DFT results

Within r²SCAN+rVV10, VScMgS4 (space group P4122, No. 91) is found to have a formation energy from the elements of -1.68 eV atom⁻¹.
LiAg2VO4 (space group I4/mmm) was studied in r²SCAN, where its magnetization M equals 0.00 μB/atom.
Fe11MnB6 (space group Fmm2, No. 42) was studied in r²SCAN, where its largest site-resolved magnetic moment equals 2.61 μ_B, its net magnetization equals 1.99 T, its magnitude of the spin polarization at the Fermi level equals 43 % and its magnetic energy difference ΔE = E_other − EFM (lowest-energy other order) equals 121 meV per magnetic atom.
Within the RPA on a reaction (on r²SCAN's orbitals), Nb11MoSb4 (space group P-4m2) (reaction: uptake_H2) is found to have an exothermicity of H2 uptake (RPA) of 0.24 eV per molecule.
Within r²SCAN, Mg3La2Ge3 (space group C2/m, No. 12) is found to have a formation energy from the elements of -0.68 eV atom⁻¹.
MoFe2O5 (space group P21/m, No. 11) was studied in r²SCAN+U, where its formation energy from the elements equals -1.71 eV atom⁻¹.
Within r²SCAN, CoMn4Ge (space group P42/mmc, No. 131) is found to have a formation energy from the elements of -0.15 eV atom⁻¹.
Within r²SCAN+U, Co2AgO4 (space group P2/c, No. 13) is found to have a magnetization M of 0.00 μB/atom.
Within r²SCAN+U, CoWO4(CO2) (space group Pc) is found to have a magnetization M of 0.00 μB/atom.
RuSnSrNaO6 (space group P21, No. 4) was studied in HSE, where its volume per atom equals 12.1 Å³/atom.
Within r²SCAN+U fit to orders, LiFeO4 (space group P42/n, No. 86) (transition: Néel) is found to have a mean-field Néel temperature T_N from energy mapping of 363 K, a Curie-Weiss temperature from energy mapping of -378 K, a magnon bandwidth from energy mapping of 38 meV and a spin-wave velocity vsw from exchange constants fitted to different magnetic orders of 16.1 km s⁻¹.
ZrNiZnO5 (space group Pbam, No. 55) was studied in r²SCAN+U, where its crystal density equals 6.09 g cm⁻³ and its energy above the lowest-energy combination of other phases equals 92 meV per atom.
BiCs (space group P212121, No. 19) was studied in r²SCAN+rVV10, where its volume per atom equals 49.3 Å³/atom.
V4Ti8ZnLi4N17 (space group I4/m, No. 87) was studied in GGA-PBEsol, where its volume per atom equals 8.8 Å³/atom.
AlGaMgO4 (space group P4122, No. 91) was studied in r²SCAN, where its magnetization M equals 0.00 μB/atom.
AlGe5 (space group Cmmm, No. 65) was studied in r²SCAN, where its crystal density equals 4.91 g cm⁻³, its energy above the lowest-energy combination of other phases equals 19 meV per atom, its cohesive energy per atom equals 3.81 eV atom⁻¹ and its density of states at the Fermi level equals 0.07 per eV per atom.